LDA run on zinc blende Sn0.5Ge0.5, (110)-oriented surface, 4.4 Å layer with hydrogen surface passivation finished: ionization potential (IP) = 5.00 eV